{"compound": "YAgAs2", "space_group": "No. 129", "method": "DFT (r2SCAN)", "L* value": 73, "colour parameter a*": 1, "b*": 6, "C*": 6}